Calculated properties

Task: estimate the CCSD(T)//PBE0-D3(BJ) result for the gas-phase reaction V(SiH3)Cl3 → VCl3 + SiH3 (remark: not checked against measurements; the program warned about an electronic state).
Answer: BDE at 298 K 150.5 kJ mol⁻¹

Task: estimate the PBEsol ΔSCF on r2SCAN+rVV10 geometries result for a C atom (in C4CoO4; bonded to O and Co, and to Cu of the surface; one of 6 alike) of reacted Co2(CO)8 (split into 2 × C4CoO4 (on Cu)) on clean (111) surface of copper (surface coverage 1.14 nm⁻²) (remark: not checked against measurements; other products may be lower).
Answer: core-level C 1s binding-energy shift (relative to C bonded to O and Co in gaseous Co2(CO)8, a mean over 6 such atoms, after adding the adsorbate-free surface's work function) -2.71 eV

Q: What does HSE give for substitutional beryllium on the boron site neighboring substitutional beryllium on the boron site in cubic BN (charge -1, spin 1/2, about C2v symmetry, nucleus: B with 4 N at 1.55 to 1.58 Å, 3.96 Å from the atom with the most spin, mean of 2 alike) (remark: in a test radical the isotropic part was over 25% off the all-electron value)?
A: The principal ¹¹B hyperfine coupling constant of smallest magnitude is 1.77 MHz, the intermediate-magnitude principal value of the ¹¹B hyperfine tensor is -2.84 MHz, the largest-magnitude principal value of A(¹¹B) is -3.06 MHz and the core contribution to A_iso(¹¹B) is -0.72 MHz.

Q: What does HSE06-D3(BJ)//r2SCAN+rVV10 give for the etch step (*Ge)SiH3 + HF(g) + H2O(g) → *GeH + H2O(g) + SiH3F(g) (HF breaking the last Si-Ge back bond, with H2O as the proton's relay) on Ge(111), with one H on each top Ge atom (1.25 nm² cell) (remark: r2SCAN+rVV10 missed its lab check on barriers)?
A: The forward barrier from the adsorbed state is 1.08 eV, the ΔE‡ measured from the separated reactants is 0.43 eV and the reverse activation barrier with respect to the adsorbed final state is 1.51 eV.